DFT results

OFR2 predicts that a neutral Hf monovacancy (VHf) in ScHfCo4 [#216] (cell size N_atoms = 24) has an average DOS within approximately ±0.4 eV of the Fermi level of 1.097 states/eV per atom, a spin polarization near the Fermi level of -41.34 %, a net spin magnetisation per cell of 14.42 μB and a maximum spin magnetic moment on a single atom of 1.296 μB.